We ran r2SCAN+rVV10 on rhombohedral MgHg3Cl8 (R-3m) and found that its magnitude of the Hg quadrupole coupling constant is 56.1 MHz and its highest Hg NQR frequency is 28.1 MHz.
When Ca2Au2Sn (Immm) is calculated with r2SCAN, the magnitude of the Au quadrupole coupling constant is 476 MHz and the highest Au NQR frequency is 239 MHz.
When tetragonal Sr2IrAu3Ga4 (P-4m2) is calculated with r2SCAN, the magnitude of the Ir quadrupole coupling constant is 86.0 MHz and the highest Ir NQR frequency is 43.0 MHz.
We ran r2SCAN on tetragonal VCoIr6 (P4/mmm) and found that its magnitude of the Co quadrupole coupling constant is 4.49 MHz and its highest Co NQR frequency is 0.963 MHz.